Calculated properties

| crystal | space group | system | measured | method | remark | result |
|---|---|---|---|---|---|---|
| a free-standing (211) film of 5 cation layers cut from antipolar orthorhombic (Pbca) ZrO2 | - | indexed on a 10.1 × 5.3 × 5.1 Å cell, with 8 H2O taken up on each face per 91 Å² cell | - | LDA on r²SCAN+rVV10 geometries | the same calculation in r2SCAN+rVV10 missed its lab check | γ_surf (mean of both faces, relative to the crystal and free H2O at 0 K) -0.70 J m-2; reaction energy per H2O taken up by the bare film (negative if exothermic) -1.518 eV |
| RhAl | Pm-3m | (211) surface | - | optB88-vdW//rev-vdW-DF2 | not checked against measurements | γ_surf 2.09 J m-2 |
| a free-standing (112) film of 6 cation layers cut from anatase (I41/amd) TiO2 | - | with 2 H2O taken up on each face per 29 Å² cell | - | r²SCAN+rVV10 | this method missed its lab check | γ_surf (mean of both faces, relative to the crystal and free H2O at 0 K) -0.30 J m-2; reaction energy per H2O taken up by the bare film (negative if exothermic) -1.347 eV |
| slab model of the orthorhombic Pca21 Hf0.5Zr0.5O2 (110) surface (free-standing, 7 cation layers) | - | polar axis along c, alternating Hf and Zr planes, clean surfaces | - | r²SCAN on r²SCAN+rVV10 geometries | not checked against measurements | γ_surf (mean of both faces) 1.81 J m-2; relative energy with the bulk monoclinic (P21/c) phase set to zero 650.2 meV per cation; E(parent bulk) − E(monoclinic P21/c bulk) 55.3 meV per cation; vacuum-level difference ΔE_vac between the two sides (absolute value) 0.15 eV |
| T-phase (P42/nmc) HfO2 (101) film with 5 layers of metal ions and vacuum on both sides | - | Miller indices referred to a 3.6 × 3.6 × 5.2 Å cell, 3 HCl adsorbed per 45 Å² surface cell on each side | - | one-shot HSE06 on r²SCAN+rVV10 orbitals and geometries | not checked against measurements; it may have no barrier to the lower form; only metastable | γ_surf (mean of both faces, relative to the crystal and free HCl at 0 K) 0.02 J m-2; ΔE vs. bulk m-phase (P21/c) and free HCl at 0 K 160.2 meV per cation; reaction energy per HCl taken up by the bare film (negative if exothermic) -1.103 eV |
| (855) molybdenum surface | Im-3m | stepped surface with (211) terraces, unreconstructed | Mo (Im-3m): mean surface energy 1.96 J/m² (at melting point) | RPBE on rescaled PBEsol geometries | not checked against measurements | γ_surf 2.82 J m-2 |
| (110) nickel monosilicide surface | Pnma | outer planes as cut: Si/Ni2/Si/Si at depths of 0.0/0.5/1.0/1.4 Å, axes: 5.2 × 3.4 × 5.6 Å | - | rev-vdW-DF2 | not checked against measurements | γ_surf 2.09 J m-2 |
| (201) cobalt monosilicide surface | P213 | outer planes as cut: Co/Si/Si/Si at depths of 0.0/0.2/0.4/0.8 Å | - | r²SCAN+rVV10//rev-vdW-DF2 | not checked against measurements | γ_surf (at mid-range chemical potentials) 2.73 J m-2 |